Within PET-OMAD-S (machine-learned potential), tetragonal CaRuAl2 (space group P4/mmm, No. 123) is found to have an elastic constant C44 of 67.16 GPa, a Poisson's ratio (Hill average) of 0.215, a longitudinal speed of sound in a polycrystal of 6.067 km/s, a transverse speed of sound in a polycrystal of 3.657 km/s and an elastic Debye temperature of 461.5 K.